DFT results

With HSE06, we obtain for a substitutional palladium dopant in diamond (C) (most favourable atomic arrangement for each defect charge) (remark: the spin is unsure) a lowest eigenvalue of the elastic dipole tensor in charge state 0 (positive for lattice expansion) of 26.8 eV, a second-largest principal component of the elastic dipole tensor for charge state 0 (positive if the defect expands the lattice) of 42.1 eV and a largest principal value of the elastic dipole tensor in charge state 0 (positive for lattice expansion) of 42.1 eV.
Calculations on an ordered monolayer of the thiol C8H18S (R-SH → RS* + H*, R = octyl, H* on a surface anion) on unpassivated (010) face of β-Ga2O3 (4.37 molecules/nm², 3 per cell) with optB88-vdW on rev-vdW-DF2 geometries (remark: not checked against measurements; the uncoated surface has a lower, rebuilt form) yield an average reaction energy per adsorbate (uncoated surface and gas as reference, negative = favourable) of -2.81 eV.